CaLa2In3 (P-3m1, No. 164); r²SCAN; elastic stiffness constant C11 90.5 GPa; elastic stiffness constant C12 30.4 GPa; elastic stiffness constant C13 20.2 GPa; elastic stiffness constant C33 99.0 GPa; elastic stiffness constant C44 20.3 GPa; elastic stiffness constant C14 14.3 GPa
NiS2O6F2 (P-3); r2SCAN+U+rVV10; elastic stiffness constant C15 0.1 GPa
Sr3BiAs (Pmmn, No. 59); r2SCAN+rVV10; elastic stiffness constant C44 19.3 GPa; elastic stiffness constant C55 29.2 GPa; elastic stiffness constant C66 22.1 GPa
Pt5P2 (C2/c, No. 15); r²SCAN; elastic stiffness constant C44 54.8 GPa; elastic stiffness constant C55 73.0 GPa; elastic stiffness constant C66 61.2 GPa; elastic stiffness constant C15 21.0 GPa; elastic stiffness constant C25 -6.7 GPa; elastic stiffness constant C35 2.1 GPa
Sr3Sn2As4 (P21/c, No. 14); r2SCAN+rVV10; elastic stiffness constant C11 77.3 GPa; elastic stiffness constant C12 23.8 GPa; elastic stiffness constant C13 28.9 GPa; elastic stiffness constant C22 79.5 GPa; elastic stiffness constant C23 31.5 GPa; elastic stiffness constant C33 74.7 GPa
PuS (plutonium monosulphide) (R-3m, No. 166); r²SCAN; elastic stiffness constant C11 143 GPa; elastic stiffness constant C12 12.9 GPa; elastic stiffness constant C13 65.7 GPa; elastic stiffness constant C33 129 GPa; elastic stiffness constant C44 88.9 GPa; elastic stiffness constant C14 -37.5 GPa
Tl2CdGeS4 (I-42m, No. 121); r2SCAN+rVV10; elastic stiffness constant C11 56.3 GPa; elastic stiffness constant C12 20.6 GPa; elastic stiffness constant C13 20.0 GPa; elastic stiffness constant C33 101 GPa; elastic stiffness constant C44 10.0 GPa; elastic stiffness constant C66 9.1 GPa
Rh2Pd4Pt5 (C2/m); r²SCAN; elastic stiffness constant C44 113 GPa; elastic stiffness constant C55 67.6 GPa; elastic stiffness constant C66 119 GPa; elastic stiffness constant C15 -29.9 GPa; elastic stiffness constant C25 4.9 GPa; elastic stiffness constant C35 29.1 GPa
LaBiIn2Te4 (P2/m, No. 10); r2SCAN+rVV10; elastic stiffness constant C46 17.3 GPa
NdFe4B4 (P42/n, No. 86); r²SCAN; elastic stiffness constant C16 8.3 GPa
Tm3Co2Ge4 (C2/m, No. 12); r²SCAN; elastic stiffness constant C44 56.4 GPa; elastic stiffness constant C55 53.5 GPa; elastic stiffness constant C66 83.1 GPa; elastic stiffness constant C15 5.5 GPa; elastic stiffness constant C25 12.1 GPa; elastic stiffness constant C35 -19.0 GPa
C4H16N2O8S2Zn (C2/m, No. 12); r2SCAN+rVV10; elastic stiffness constant C44 9.2 GPa; elastic stiffness constant C55 9.1 GPa; elastic stiffness constant C66 3.3 GPa; elastic stiffness constant C15 8.8 GPa; elastic stiffness constant C25 -0.7 GPa; elastic stiffness constant C35 -1.1 GPa
CuBSe2 (Pna21); r²SCAN; elastic stiffness constant C11 170 GPa; elastic stiffness constant C12 66.4 GPa; elastic stiffness constant C13 45.9 GPa; elastic stiffness constant C22 172 GPa; elastic stiffness constant C23 46.3 GPa; elastic stiffness constant C33 207 GPa
La2Ni4AsP3 (P-4m2); r²SCAN; elastic stiffness constant C11 215 GPa; elastic stiffness constant C12 91.2 GPa; elastic stiffness constant C13 97.6 GPa; elastic stiffness constant C33 220 GPa; elastic stiffness constant C44 95.1 GPa; elastic stiffness constant C66 57.2 GPa
SrAg2SiSe3S (P1, No. 1); r2SCAN+rVV10; elastic stiffness constant C11 75.0 GPa; elastic stiffness constant C12 43.8 GPa; elastic stiffness constant C13 30.7 GPa; elastic stiffness constant C22 92.2 GPa; elastic stiffness constant C23 36.8 GPa; elastic stiffness constant C33 62.4 GPa
C12H8CdN2O5 (P-1); r2SCAN+rVV10; elastic stiffness constant C24 -8.9 GPa; elastic stiffness constant C25 1.7 GPa; elastic stiffness constant C26 -12.2 GPa; elastic stiffness constant C34 -19.8 GPa; elastic stiffness constant C35 -7.4 GPa; elastic stiffness constant C36 -0.4 GPa